DFT (PBE) predicts that HfLi$_{8}$O$_{6}$ (No. 148) ([0001] axis strained uniaxially by +2%) has a volume of 9.1 Å³ per atom.